Calculated properties

| crystal | space group | case | functional | nearest-neighbor distance averaged over all atoms [Å] | vertical distance between the film's topmost and bottommost nuclei [Å] | shortest interatomic distance [Å] |
|---|---|---|---|---|---|---|
| Pt<sub>4</sub>Ni (110) surface | No. 87 | d<sub>slab</sub> = 12.9 Å | r²SCAN | 2.642 | 11.68 | 2.567 |
| SrCa4Ag2 | P21/m | (001) surface, 8.2 Å film | r²SCAN | 3.093 | 7.426 | 2.984 |